First-principles data

crystal; symmetry; system; method; remark; result
β-Ga₂O₃; C2/m; substitutional germanium impurity at the gallium site, tetrahedrally coordinated Ga site, charge state +1, free-carrier scattering neglected, defect concentration 1 × 10²⁰ cm⁻³; HSE06 (partly with r2SCAN force constants) + T-matrix and Boltzmann transport; the same calculation in r2SCAN missed its lab check on dopants that give free carriers; "average phonon-defect scattering rate at 1.5 THz due to the mass difference only 0.00074 ns⁻¹; average phonon-defect scattering rate at 2 THz due to the mass difference only 0.0030 ns⁻¹; average phonon-defect scattering rate at 3 THz due to the mass difference only 0.018 ns⁻¹; average phonon-defect scattering rate at 4 THz due to the mass difference only 0.12 ns⁻¹; average phonon-defect scattering rate at 6 THz due to the mass difference only 0.21 ns⁻¹"
alpha-Al2O3; R-3c; Ca on Al's site, charge -1, no free-carrier scattering, 1e20 defects/cm³; HSE06 (partly with r2SCAN force constants) + T-matrix and Boltzmann transport; the same calculation in r2SCAN missed its lab check on dopants that give free carriers; "average phonon-defect scattering rate at 2 THz due to the mass difference only 0.018 ns⁻¹; average phonon-defect scattering rate at 3 THz due to the mass difference only 0.10 ns⁻¹; average phonon-defect scattering rate at 4 THz due to the mass difference only 0.41 ns⁻¹; average phonon-defect scattering rate at 6 THz due to the mass difference only 4.6 ns⁻¹; average phonon-defect scattering rate at 8 THz due to the mass difference only 23 ns⁻¹; average phonon-defect scattering rate at 12 THz due to the mass difference only 16 ns⁻¹"
bixbyite In₂O₃; -; substitutional nitrogen impurity at the oxygen site, Q = +3 e, N_unpaired = 2, off-site relaxation of N, free-carrier scattering omitted, N_defect = 1 x 10^20 cm^-3; r2SCAN + T-matrix and Boltzmann transport; "this method missed its lab check on dopants that give free carriers; leaves out scattering by the defect's spin or reorientation; rough, as an atom is too loosely held to be harmonic"; "average phonon-defect scattering rate at 0.5 THz due to the mass difference only 4.6e-06 ns⁻¹; average phonon-defect scattering rate at 1 THz due to the mass difference only 7e-05 ns⁻¹; average phonon-defect scattering rate at 1.5 THz due to the mass difference only 0.00034 ns⁻¹; average phonon-defect scattering rate at 2 THz due to the mass difference only 0.0010 ns⁻¹; average phonon-defect scattering rate at 3 THz due to the mass difference only 0.0037 ns⁻¹; average phonon-defect scattering rate at 4 THz due to the mass difference only 0.0046 ns⁻¹"
monoclinic HfO₂; P2₁/c; substitutional fluorine impurity at the oxygen site, threefold-coordinated O site, +1 charge state, free-carrier scattering neglected, defect concentration 1×10²⁰ cm⁻³; PBEsol (partly with r2SCAN force constants) + T-matrix and Boltzmann transport; "the same calculation in r2SCAN missed its lab check on dopants that give free carriers; the host's anharmonic force constants fit less well than usual"; "average phonon-defect scattering rate at 1.5 THz due to the mass difference only 0.00037 ns⁻¹; average phonon-defect scattering rate at 2 THz due to the mass difference only 0.0011 ns⁻¹; average phonon-defect scattering rate at 3 THz due to the mass difference only 0.0074 ns⁻¹; average phonon-defect scattering rate at 4 THz due to the mass difference only 0.057 ns⁻¹; average phonon-defect scattering rate at 6 THz due to the mass difference only 0.86 ns⁻¹; average phonon-defect scattering rate at 8 THz due to the mass difference only 8.8 ns⁻¹"
zinc blende AlAs; -; substitutional tantalum impurity at the aluminum site, neutral charge state, spin moment 2 μ_B, defect density 1×10²⁰ cm⁻³; PBEsol (partly with r2SCAN force constants) + T-matrix and Boltzmann transport; "the same calculation in r2SCAN missed its lab check; leaves out scattering by the defect's spin or reorientation"; "average phonon-defect scattering rate at 0.5 THz due to the mass difference only 0.094 ns⁻¹; average phonon-defect scattering rate at 1 THz due to the mass difference only 2.7 ns⁻¹; average phonon-defect scattering rate at 1.5 THz due to the mass difference only 61 ns⁻¹; average phonon-defect scattering rate at 2 THz due to the mass difference only 110 ns⁻¹; average phonon-defect scattering rate at 3 THz due to the mass difference only 34 ns⁻¹; average phonon-defect scattering rate at 4 THz due to the mass difference only 32 ns⁻¹"
c-BN; -; substitutional sulfur impurity at the nitrogen site, +1 charge state, 1 × 10²⁰ defects per cm³, excluding phonon scattering by free carriers; r2SCAN + T-matrix and Boltzmann transport; this method missed its lab check on dopants that give free carriers; "average phonon-defect scattering rate at 3 THz due to the mass difference only 0.049 ns⁻¹; average phonon-defect scattering rate at 4 THz due to the mass difference only 0.16 ns⁻¹; average phonon-defect scattering rate at 6 THz due to the mass difference only 1.0 ns⁻¹; average phonon-defect scattering rate at 8 THz due to the mass difference only 4.5 ns⁻¹; average phonon-defect scattering rate at 12 THz due to the mass difference only 59 ns⁻¹; average phonon-defect scattering rate at 16 THz due to the mass difference only 78 ns⁻¹"
zinc blende BP; -; substitutional yttrium impurity at the boron site, 1 x 10^20 uncharged defects per cm³, yttrium relaxed away from the ideal site; PBEsol (partly with r2SCAN force constants) + T-matrix and Boltzmann transport; "the same calculation in r2SCAN missed its lab check; from a small supercell, whose images affect the defect strongly"; "average phonon-defect scattering rate at 1.5 THz due to the mass difference only 0.28 ns⁻¹; average phonon-defect scattering rate at 2 THz due to the mass difference only 1.0 ns⁻¹; average phonon-defect scattering rate at 3 THz due to the mass difference only 8.9 ns⁻¹; average phonon-defect scattering rate at 4 THz due to the mass difference only 79 ns⁻¹; average phonon-defect scattering rate at 6 THz due to the mass difference only 140 ns⁻¹; average phonon-defect scattering rate at 8 THz due to the mass difference only 73 ns⁻¹"
wurtzite AlN; P6₃mc; substitutional tantalum impurity at the aluminum site, +2 charge state, 1 × 10²⁰ defects per cm³, excluding phonon scattering by free carriers; PBEsol (partly with r2SCAN force constants) + T-matrix and Boltzmann transport; the same calculation in r2SCAN missed its lab check on dopants that give free carriers; "average phonon-defect scattering rate at 2 THz due to the mass difference only 8.6 ns⁻¹; average phonon-defect scattering rate at 3 THz due to the mass difference only 170 ns⁻¹; average phonon-defect scattering rate at 4 THz due to the mass difference only 430 ns⁻¹; average phonon-defect scattering rate at 6 THz due to the mass difference only 73 ns⁻¹; average phonon-defect scattering rate at 8 THz due to the mass difference only 65 ns⁻¹; average phonon-defect scattering rate at 12 THz due to the mass difference only 72 ns⁻¹"
ZnInGaO₄; R3m; substitutional erbium impurity at the zinc site, ordered structure, +1 charge state, defect concentration 1×10²⁰ cm⁻³, electron-phonon scattering neglected; r2SCAN + T-matrix and Boltzmann transport; "this method missed its lab check on dopants that give free carriers; the real, disordered material conducts heat much less well"; "average phonon-defect scattering rate at 0.5 THz due to the mass difference only 0.013 ns⁻¹; average phonon-defect scattering rate at 1 THz due to the mass difference only 0.27 ns⁻¹; average phonon-defect scattering rate at 1.5 THz due to the mass difference only 2.2 ns⁻¹; average phonon-defect scattering rate at 2 THz due to the mass difference only 23 ns⁻¹; average phonon-defect scattering rate at 3 THz due to the mass difference only 44 ns⁻¹; average phonon-defect scattering rate at 4 THz due to the mass difference only 43 ns⁻¹"
4H-SiC; -; substitutional zinc impurity at the silicon site, polytype 4H, site Si(h), charge state 0, 2 unpaired e⁻, defect conc. 1E20/cm³; PBEsol (partly with r2SCAN force constants) + T-matrix and Boltzmann transport; "the same calculation in r2SCAN missed its lab check; leaves out scattering by the defect's spin or reorientation; rough, as its electronic state depends on the k-points; sensitive to a small gap between the defect's levels"; "average phonon-defect scattering rate at 2 THz due to the mass difference only 0.16 ns⁻¹; average phonon-defect scattering rate at 3 THz due to the mass difference only 1.0 ns⁻¹; average phonon-defect scattering rate at 4 THz due to the mass difference only 4.5 ns⁻¹; average phonon-defect scattering rate at 6 THz due to the mass difference only 78 ns⁻¹; average phonon-defect scattering rate at 8 THz due to the mass difference only 94 ns⁻¹; average phonon-defect scattering rate at 12 THz due to the mass difference only 48 ns⁻¹"
zinc blende InAs; F-43m; substitutional silicon impurity at the indium site, +1 charge state, 1 × 10²⁰ defects per cm³, excluding phonon scattering by free carriers; r2SCAN + T-matrix and Boltzmann transport; "this method missed its lab check on dopants that give free carriers; the host's gap nearly or wholly closes in this functional"; "average phonon-defect scattering rate at 0.5 THz due to the mass difference only 0.034 ns⁻¹; average phonon-defect scattering rate at 1 THz due to the mass difference only 0.73 ns⁻¹; average phonon-defect scattering rate at 1.5 THz due to the mass difference only 7.5 ns⁻¹; average phonon-defect scattering rate at 2 THz due to the mass difference only 38 ns⁻¹"
zinc-blende GaSb; F-43m; In on Ga's site, neutral, 1e20 defects/cm³; PBEsol (partly with r2SCAN force constants) + T-matrix and Boltzmann transport; "the same calculation in r2SCAN missed its lab check; the host's gap nearly or wholly closes in this functional"; "average phonon-defect scattering rate at 0.5 THz due to the mass difference only 0.010 ns⁻¹; average phonon-defect scattering rate at 1 THz due to the mass difference only 0.37 ns⁻¹; average phonon-defect scattering rate at 1.5 THz due to the mass difference only 7.7 ns⁻¹; average phonon-defect scattering rate at 2 THz due to the mass difference only 4.9 ns⁻¹; average phonon-defect scattering rate at 3 THz due to the mass difference only 0.99 ns⁻¹"
diamond (C); -; cerium at a substitutional site, neutral, defect concentration 1 × 10²⁰ cm⁻³; PBEsol (partly with r2SCAN force constants) + T-matrix and Boltzmann transport; "the same calculation in r2SCAN missed its lab check; from a small supercell, whose images affect the defect strongly"; "average phonon-defect scattering rate at 4 THz due to the mass difference only 11 ns⁻¹; average phonon-defect scattering rate at 6 THz due to the mass difference only 390 ns⁻¹; average phonon-defect scattering rate at 8 THz due to the mass difference only 490 ns⁻¹; average phonon-defect scattering rate at 12 THz due to the mass difference only 85 ns⁻¹; average phonon-defect scattering rate at 16 THz due to the mass difference only 57 ns⁻¹; average phonon-defect scattering rate at 24 THz due to the mass difference only 80 ns⁻¹"
wurtzite InN; P63mc; H on N's site, charge +2, no free-carrier scattering, 1e20 defects/cm³; HSE06 (partly with r2SCAN force constants) + T-matrix and Boltzmann transport; "the same calculation in r2SCAN missed its lab check on dopants that give free carriers; rough, as an atom is too loosely held to be harmonic"; "average phonon-defect scattering rate at 0.5 THz due to the mass difference only 0.00022 ns⁻¹; average phonon-defect scattering rate at 1 THz due to the mass difference only 0.0034 ns⁻¹; average phonon-defect scattering rate at 1.5 THz due to the mass difference only 0.016 ns⁻¹; average phonon-defect scattering rate at 2 THz due to the mass difference only 0.050 ns⁻¹; average phonon-defect scattering rate at 3 THz due to the mass difference only 0.38 ns⁻¹; average phonon-defect scattering rate at 4 THz due to the mass difference only 0.30 ns⁻¹"
diamond-cubic Ge; Fd-3m; oxygen at a substitutional site, 1×10²⁰ cm⁻³ defects in the -2 charge state, O displaced on relaxation into an interstitial–vacancy-like pair, without phonon–carrier scattering; HSE06 (partly with r2SCAN force constants) + T-matrix and Boltzmann transport; "the same calculation in r2SCAN missed its lab check on dopants that give free carriers; rough, as its electronic state depends on the k-points; rough, as an atom is too loosely held to be harmonic; rough, as it relaxed to another structure than r2SCAN's; that move may be an artifact of one k-point"; "average phonon-defect scattering rate at 0.5 THz due to the mass difference only 0.0062 ns⁻¹; average phonon-defect scattering rate at 1 THz due to the mass difference only 0.10 ns⁻¹; average phonon-defect scattering rate at 1.5 THz due to the mass difference only 0.57 ns⁻¹; average phonon-defect scattering rate at 2 THz due to the mass difference only 3.3 ns⁻¹; average phonon-defect scattering rate at 3 THz due to the mass difference only 23 ns⁻¹; average phonon-defect scattering rate at 4 THz due to the mass difference only 40 ns⁻¹"
zincite (ZnO); -; substitutional selenium impurity at the oxygen site, neutral, defect concentration 1 × 10²⁰ cm⁻³; PBEsol (partly with r2SCAN force constants) + T-matrix and Boltzmann transport; "the same calculation in r2SCAN missed its lab check; the longest shear waves are probably too slow"; "average phonon-defect scattering rate at 0.5 THz due to the mass difference only 0.012 ns⁻¹; average phonon-defect scattering rate at 1 THz due to the mass difference only 0.19 ns⁻¹"
zinc-blende InP; F-43m; As on P's site, neutral, 1e20 defects/cm³; HSE06 (partly with r2SCAN force constants) + T-matrix and Boltzmann transport; the same calculation in r2SCAN missed its lab check; "average phonon-defect scattering rate at 0.5 THz due to the mass difference only 0.0068 ns⁻¹; average phonon-defect scattering rate at 1 THz due to the mass difference only 0.15 ns⁻¹; average phonon-defect scattering rate at 1.5 THz due to the mass difference only 1.5 ns⁻¹; average phonon-defect scattering rate at 2 THz due to the mass difference only 6.1 ns⁻¹; average phonon-defect scattering rate at 3 THz due to the mass difference only 2.7 ns⁻¹"
baddeleyite (ZrO₂); -; substitutional boron impurity at the zirconium site, 1×10²⁰ cm⁻³ defects in the -1 charge state, B displaced on relaxation into an interstitial–vacancy-like pair, without phonon–carrier scattering; r2SCAN + T-matrix and Boltzmann transport; "this method missed its lab check on dopants that give free carriers; the host's anharmonic force constants fit less well than usual"; "average phonon-defect scattering rate at 1.5 THz due to the mass difference only 0.35 ns⁻¹; average phonon-defect scattering rate at 2 THz due to the mass difference only 1.0 ns⁻¹; average phonon-defect scattering rate at 3 THz due to the mass difference only 5.4 ns⁻¹; average phonon-defect scattering rate at 4 THz due to the mass difference only 15 ns⁻¹; average phonon-defect scattering rate at 6 THz due to the mass difference only 66 ns⁻¹; average phonon-defect scattering rate at 8 THz due to the mass difference only 59 ns⁻¹"
zinc blende GaAs; -; substitutional phosphorus impurity at the gallium site, +2 charge state, 1 × 10²⁰ defects per cm³, excluding phonon scattering by free carriers; r2SCAN + T-matrix and Boltzmann transport; this method missed its lab check on dopants that give free carriers; "average phonon-defect scattering rate at 0.5 THz due to the mass difference only 0.0033 ns⁻¹; average phonon-defect scattering rate at 1 THz due to the mass difference only 0.061 ns⁻¹; average phonon-defect scattering rate at 1.5 THz due to the mass difference only 0.41 ns⁻¹; average phonon-defect scattering rate at 2 THz due to the mass difference only 2.6 ns⁻¹; average phonon-defect scattering rate at 3 THz due to the mass difference only 18 ns⁻¹; average phonon-defect scattering rate at 4 THz due to the mass difference only 3.4 ns⁻¹"
diamond cubic Si; Fd-3m; chlorine at a substitutional site, +1 charge state, 1 × 10²⁰ defects per cm³, excluding phonon scattering by free carriers; r2SCAN + T-matrix and Boltzmann transport; "this method missed its lab check on dopants that give free carriers; rough, as its electronic state depends on the k-points; rough, as an atom is too loosely held to be harmonic; its structure depends on the supercell's size"; "average phonon-defect scattering rate at 1 THz due to the mass difference only 0.0018 ns⁻¹; average phonon-defect scattering rate at 1.5 THz due to the mass difference only 0.010 ns⁻¹; average phonon-defect scattering rate at 2 THz due to the mass difference only 0.036 ns⁻¹; average phonon-defect scattering rate at 3 THz due to the mass difference only 0.33 ns⁻¹; average phonon-defect scattering rate at 4 THz due to the mass difference only 2.4 ns⁻¹; average phonon-defect scattering rate at 6 THz due to the mass difference only 3.1 ns⁻¹"
zinc blende Ge₀.₅Si₀.₅; -; substitutional carbon impurity at the silicon site, ordered approximant, 1×10²⁶ neutral defects/m³; HSE06 (partly with r2SCAN force constants) + T-matrix and Boltzmann transport; "the same calculation in r2SCAN missed its lab check; the real, disordered material conducts heat much less well"; "average phonon-defect scattering rate at 0.5 THz due to the mass difference only 0.00046 ns⁻¹; average phonon-defect scattering rate at 1 THz due to the mass difference only 0.0075 ns⁻¹; average phonon-defect scattering rate at 1.5 THz due to the mass difference only 0.041 ns⁻¹; average phonon-defect scattering rate at 2 THz due to the mass difference only 0.16 ns⁻¹; average phonon-defect scattering rate at 3 THz due to the mass difference only 1.8 ns⁻¹; average phonon-defect scattering rate at 4 THz due to the mass difference only 2.9 ns⁻¹"
B1 MgO; -; substitutional nitrogen impurity at the oxygen site, -1 charge state, 1 × 10²⁰ defects per cm³, excluding phonon scattering by free carriers; r2SCAN + T-matrix and Boltzmann transport; this method missed its lab check on dopants that give free carriers; "average phonon-defect scattering rate at 2 THz due to the mass difference only 0.00055 ns⁻¹; average phonon-defect scattering rate at 3 THz due to the mass difference only 0.0026 ns⁻¹; average phonon-defect scattering rate at 4 THz due to the mass difference only 0.0078 ns⁻¹; average phonon-defect scattering rate at 6 THz due to the mass difference only 0.033 ns⁻¹; average phonon-defect scattering rate at 8 THz due to the mass difference only 0.050 ns⁻¹; average phonon-defect scattering rate at 12 THz due to the mass difference only 3.4 ns⁻¹"
zinc blende GaP; F-43m; substitutional silicon impurity at the phosphorus site, -1 charge state, 1 × 10²⁰ defects per cm³, excluding phonon scattering by free carriers; PBEsol (partly with r2SCAN force constants) + T-matrix and Boltzmann transport; the same calculation in r2SCAN missed its lab check on dopants that give free carriers; "average phonon-defect scattering rate at 0.5 THz due to the mass difference only 1.9e-05 ns⁻¹; average phonon-defect scattering rate at 1 THz due to the mass difference only 0.00033 ns⁻¹; average phonon-defect scattering rate at 1.5 THz due to the mass difference only 0.0020 ns⁻¹; average phonon-defect scattering rate at 2 THz due to the mass difference only 0.0095 ns⁻¹; average phonon-defect scattering rate at 3 THz due to the mass difference only 0.081 ns⁻¹"